Crystal  Symmetry  Case  Theory  Surface formation energy [J/m²]
YCuGaSi  #63  (061) slab  r²SCAN  1.37
CdGa$_{2}$SiN$_{4}$  #148  (10-11) slab  r²SCAN  1.08
Sc$_{3}$ON  #148  (2-1-13) slab  r²SCAN  1.35
LiThSb$_{2}$  #129  (102) slab  r²SCAN+rVV10  0.93